Within transition-state theory on r²SCAN+rVV10 (no better than guessing on published processes), the initial uptake of bis(ethylbenzene)molybdenum with no inhibitor on bare Mo(110) versus amorphous Si2N2O with 1.7 NH2, 3.4 OH and 3.4 NH per nm² (at 10 Pa precursor) (remark: this method missed its lab check on sticking probabilities; first steps on ideal surfaces, not a film's selectivity; one patch of a glass that a learned potential made; the limits are for a further step that takes 1 s or no time; the slab has a lower form; this approach missed its lab check on selectivity; uptake on Mo(110) may be too high; uptake on Si2N2O is rough) is found to have a lower bound on the uptake rate on Mo(110) relative to that on Si2N2O at 150 °C, as log10 of 11.8, a lower bound on the uptake rate on Mo(110) relative to that on Si2N2O at 250 °C, as log10 of 10.7, a lower bound on the uptake rate on Mo(110) relative to that on Si2N2O at 350 °C, as log10 of 9.9, an upper bound for the uptake rate on Mo(110) relative to that on Si2N2O, as log10, at 150 °C of 18.0, an upper bound for the uptake rate on Mo(110) relative to that on Si2N2O, as log10, at 250 °C of 18.2 and an upper bound for the uptake rate on Mo(110) relative to that on Si2N2O, as log10, at 350 °C of 18.3.